DFT results

Task: estimate the DFT (r2SCAN) result for an O atom (neighbours Ga at 1.86 Å (which has 3 O), In at 2.18 Å (5 O), In at 2.19 Å (5 O); 3.08 Å from the defect) at an O vacancy (charge +1; the missing O was bonded to 1 In, 1 Ga and 1 Zn; nearest metals Ga at 1.7 Å, Zn at 2.1 Å, In at 2.4 Å, Zn at 3.0 Å and Ga at 3.5 Å) in glassy InGaZnO$_4$ (remark: a learned potential made the glass; this form is never the stable one in HSE06).
Answer: integrated s spin density within the atom's PAW sphere 0.006 electrons and p-orbital spin population in the atom's PAW sphere 0.054 electrons